When the reaction O-H* + Hf(MeCp)2Me(OMe) → O-Hf(MeCp)2Me* + MeOH (first ligand exchange) on hydroxylated monoclinic HfO2(-111) with 2.3×10¹⁴ cm⁻² terminal and 2.3×10¹⁴ cm⁻² bridging OH groups (lateral cell area of 1.31 nm²) is calculated with rev-vdW-DF2//r2SCAN+rVV10 (remark: r2SCAN+rVV10 missed its lab check on barriers; a lower path may exist), the activation energy from the adsorbed state is 0.43 eV, the ΔE‡ measured from the infinitely separated reactants is -0.65 eV, the reverse reaction barrier measured from an intermediate is 0.26 eV and the overall activation energy, largest rise from any state to a later one, with desorption included is 0.49 eV.

We ran B2GP-PLYP-D3(BJ)//ωB97X-D3(BJ) on the gas-phase dissociative ionization e⁻ + PO(OMe) → P(OMe)⁺ + O + 2 e⁻ (remark: not checked against measurements) and found that its Eth (thermochemical, 0 K) is 14.90 eV.

When the reaction MoF5* → MoF4* + F* on Si-terminated Mo5Si3(110) is calculated with harmonic transition-state theory on optB88-vdW//rev-vdW-DF2 (remark: the same calculation in rev-vdW-DF2 missed its lab check on barriers; it probably has a faster way to split), the log10(kf/s⁻¹) at 200 °C is 12.3, the log10(kf/s⁻¹) at 300 °C is 12.4, the log10(kf/s⁻¹) at 400 °C is 12.4, the log10 of the site-normalized backward rate constant in s⁻¹ at unit coverages, 300 °C is 10.2 and the common logarithm of the reaction probability per molecule striking the surface from the gas at 300 °C is 0.0.

We ran ωB97M(2)//PBE0-D3(BJ) on the gas-phase reaction Pb(NEt2)4 → Pb(NHEt)(NEt2)3 + C2H4 (remark: not checked against measurements) and found that its reaction enthalpy ΔHr at T = 298 K is 80.6 kJ/mol.